DFT results

We ran TM on Ca₃SnSe₄ [Cmmm] and found that its V/N is 26 A^3/atom.
When Sr₂BaGa [P4mm] is calculated with r2SCAN, the V/N is 44 A^3/atom.
When ScCuSe₂ [P-42₁m] (with the lattice vectors of ScCuS₂) is calculated with PBEsol (remark: doubtful), the one-third of the trace of the high-frequency dielectric tensor is 14.32 and the orientationally averaged refractive index in the long-wavelength limit is 3.784.
When MnAl₅ [P-62m] (+1.5% equibiaxial strain in (0001)) is calculated with vdW-DF3-opt1, the lowest Γ-point phonon frequency excluding acoustic modes (imaginary reported as negative) is 164.2 cm-1.
When Y3InCu4O8 [R-3m] is calculated with PET-OMAD-S (machine-learned potential), the elastic stiffness coefficient c44 is 21.84 GPa, the frequency of the highest optical mode at Γ in the computed cell is 664.1 cm-1, the YCuO₂–InCuO₂ mixing energy (R-3m endmembers as reference) is 20.35 meV atom⁻¹, the νH is 0.354, the polycrystalline longitudinal elastic wave velocity vl is 5.747 km s⁻¹ and the polycrystalline shear wave velocity is 2.733 km s⁻¹.
We ran LDA on VP [P63/mmc] (started as wurtzite) (remark: doubtful: it includes the strain energy of another functional's geometry) and found that its total energy with respect to the NiAs structure type is 453.9 meV atom⁻¹.
We ran PET-OMat-S (machine-learned potential) on Ti₂Bi [I4/mmm] (+1% equibiaxial strain in (100)) and found that its E(ε) − E(0) is 1.298 meV atom⁻¹ and its direction-averaged in-plane stress σip (positive for tension) is 1.041 GPa.
When BaWS₄ [I4₁/amd] is calculated with r2SCAN (remark: without LO-TO splitting), the highest optical phonon frequency at Γ is 496 cm-1.
We ran r2SCAN on WGe₅C₆ [C222] (at 12 gigapascals) and found that its lattice parameter along the a axis is 4.511 Å, its b is 13.72 Å, its c is 4.527 Å, its D_calc is 7.338 g/cc, its average nearest-neighbour interatomic distance is 1.959 Å and its shortest Ge–X distance (X in the first shell) is 1.950 Å.
We ran r2SCAN+D3(BJ) on Cu₂VS₄ [P-42m] and found that its lattice parameter along the a axis is 5.357 Å, its c is 4.938 Å, its D_calc is 3.589 g/cc, its average nearest-neighbour interatomic distance is 2.194 Å, its shortest V–X distance (X in the first shell) is 2.167 Å and its longest V bond length in the first coordination shell is 2.167 Å.
When BaZnOTe [Cmcm] is calculated with PET-MAD-S 1.6+D3(BJ) (machine-learned potential), the bulk modulus is 50 GPa.
We ran MACE-MPA-0 (machine-learned potential) on Be₂Ge₂BiSb₃ [C2] and found that its bulk modulus is 60 GPa.